Calculations on S10 Ta3 V1 (space group Amm2) with r2SCAN (remark: doubtful) yield a directionally averaged hole effective mass (harmonic mean) of 0.779 m_0. With GFN1-xTB (tight binding), we obtain for ordered Zr0.25Ti0.75O2 (space group P-4m2) (under biaxial strain of -3.6% in the (110) plane, other dimensions fixed) (remark: doubtful) a directionally averaged hole effective mass (harmonic mean) of 1.200 m_0. Calculations on Sn2ZrTiO6 (space group P4mm) with PBEsol yield a directionally averaged hole effective mass (harmonic mean) of 0.474 m_0 and a relative energy E_rel (reference: Pmm2 structure) of -8.80 meV per atom. Calculations on As1 Mg1 O6 V1 (space group Cm) (under an applied pressure of 4.5 GPa) with GLLB-SC (remark: doubtful) yield a directionally averaged hole effective mass (harmonic mean) of 2.585 m_0.